First-principles data

the aqueous cleavage of the Ti-O bond of Ti(OH)3-OTi(OH)3 (a cluster model of TiO2) by OH⁻ (3 further explicit waters, etchant at 1 mol/L, hydrolysis) was studied in PBE0-D3(BJ)/SMD//B3LYP-D4 (remark: this method missed its lab check; the change with temperature is unreliable; the metal has fewer neighbors than in many solids, so may react far more easily than its film; the metal may hold too few waters; ωB97M-V's barriers on metals are below measured ones; forms with a further bridge, which can be much lower, were left out), where its log10 of the Eyring rate per bond in s⁻¹ (80 °C, 1 mol/L of etchant) equals 6.6.
Within ωB97M-V/C-PCM//B3LYP-D4, the aqueous YCl2(H2O)-OY(OH)2(H2O) + F⁻ reaction (Y–O cleavage, Y2O3 cluster model) (plus 3 explicit H2O, etchant conc. 1 M, route beginning with attachment of the incoming group to the metal) (remark: this method missed its lab check; the change with temperature is unreliable; the metal has fewer neighbors than in many solids, so may react far more easily than its film; the metal may hold too few waters; ωB97M-V's barriers on metals are below measured ones; forms with a further bridge, which can be much lower, were left out) is found to have a log10 of the Eyring rate per bond in s⁻¹ (80 °C, 1 mol/L of etchant) of 2.4.
Ge–H bond scission by HF2⁻(aq) in the SiGe model cluster GeH(SiH3)2–H (direct mechanism with no adduct intermediate, 3 additional explicit waters, etchant concentration 1 mol/L) was studied in ωB97M-V/C-PCM//B3LYP-D4 (remark: this method missed its lab check; the change with temperature is unreliable; ωB97M-V's barriers for Ge and SiGe are far above those from measured etch rates), where its log10 of the Eyring rate per bond in s⁻¹ (80 °C, 1 mol/L of etchant) equals -9.2.
Within PBE0-D3(BJ)/SMD//B3LYP-D4, Hf–O bond cleavage by HF in the hafnium silicate cluster model HfF3-OSi(OH)3 in aqueous solution (plus 3 explicit H2O, etchant conc. 1 M, route beginning with attachment of the incoming group to the metal) (remark: this method missed its lab check; the change with temperature is unreliable; the metal has fewer neighbors than in many solids, so may react far more easily than its film; the metal may hold too few waters; ωB97M-V's barriers on metals are below measured ones; forms with a further bridge, which can be much lower, were left out) is found to have a log10 of the Eyring rate per bond in s⁻¹ (80 °C, 1 mol/L of etchant) of 6.6.
Within PBE0-D3(BJ)/SMD//B3LYP-D4, the aqueous cleavage of the Si-N bond of Si(NH2)3-NHSi(OH)3 (a cluster model of silicon nitride) by HF (3 further explicit waters, etchant at 1 mol/L, associative path) (remark: this method missed its lab check; the change with temperature is unreliable; probably overstates the barrier, as another protonated group would leave first; ωB97M-V's Si-N barriers are far below those from measured etch rates) is found to have a log10 of the Eyring rate per bond in s⁻¹ (80 °C, 1 mol/L of etchant) of 7.7.
Within ωB97M-V/C-PCM//B3LYP-D4, Si–O bond cleavage in Si(OSiH3)(OH)2-OSiH3 (a cluster model of SiO2) by H2PO4⁻ in aqueous solution (associative pathway, 3 additional explicit waters, etchant concentration 1 mol/L) (remark: this method missed its lab check; the change with temperature is unreliable) is found to have a log10 of the Eyring rate per bond in s⁻¹ (80 °C, 1 mol/L of etchant) of 3.6 and a log10 of the Eyring rate per bond in s⁻¹ (160 °C, 1 mol/L of etchant) of 3.3.
Within ωB97M-V/C-PCM//B3LYP-D4, the cleavage of the Si–Br bond by water, assisted by NH3, in the Si(SiH3)3–Br cluster model of halogen-etched silicon in aqueous solution (direct mechanism with no adduct intermediate, 3 additional explicit waters, etchant concentration 1 mol/L) (remark: this method missed its lab check; the change with temperature is unreliable; rough, as its top isn't a saddle) is found to have a log10 of the Eyring rate per bond in s⁻¹ (80 °C, 1 mol/L of etchant) of 6.6.
the aqueous cleavage of the B-N bond of B(NH2)(OH)-NHB(NH2)2 (a cluster model of boron nitride) by HF2⁻ (associative pathway, 3 additional explicit waters, etchant concentration 1 mol/L) was studied in ωB97M-V/C-PCM//B3LYP-D4 (remark: this method missed its lab check; the change with temperature is unreliable), where its log10 of the Eyring rate per bond in s⁻¹ (80 °C, 1 mol/L of etchant) equals 1.3.
Within PBE0-D3(BJ)/SMD//B3LYP-D4, the aqueous cleavage of the Si-H bond of Si(GeH3)2F-H (a cluster model of SiGe) by water (3 further explicit waters, in pure water, associative path) (remark: this method missed its lab check; the change with temperature is unreliable) is found to have a log10 of the Eyring rate per bond in s⁻¹ (80 °C, in pure water) of 1.5 and a log10 of the Eyring rate per bond in s⁻¹ (160 °C, in pure water) of 2.1.
Within r²SCAN-D4/SMD//B3LYP-D4, the SiH2(GeH3)-GeH3 + H2O2 reaction in water (Si–Ge bond oxidation, cluster model of SiGe) (1 M etchant, +3 explicit H2O, multi-step oxidation) (remark: this method missed its lab check; the change with temperature is unreliable; ωB97M-V's barriers for Ge and SiGe are far above those from measured etch rates) is found to have a log10 of the Eyring rate per bond in s⁻¹ (80 °C, 1 mol/L of etchant) of -2.0.
the aqueous cleavage of the Si-F bond of Si(OSiH3)(OH)2-F (a cluster model of fluorinated SiO2) by water (helped by HF) (3 further explicit waters, etchant at 1 mol/L, associative path) was studied in LC-ωPBE-D3(BJ)/SMD//B3LYP-D4 (remark: this method missed its lab check; the change with temperature is unreliable), where its log10 of the Eyring rate per bond in s⁻¹ (80 °C, 1 mol/L of etchant) equals -0.2.
the aqueous cleavage of the Si-O bond of Si(OH)2-O in the ring Si(OH)2O(Si(OH)2O)2 (a cluster model of strained SiO2) by F⁻ (associative pathway, 3 additional explicit waters, etchant concentration 1 mol/L) was studied in ωB97M-V/C-PCM//B3LYP-D4 (remark: this method missed its lab check; the change with temperature is unreliable), where its log10 of the Eyring rate per bond in s⁻¹ (80 °C, 1 mol/L of etchant) equals 5.5.